DFT results

Ni2Cu3Au3 (P2/m)
functional: LDA
energy of mixing from NiCu3 and NiAu3 in the R-3m structure: -20.55 meV/atom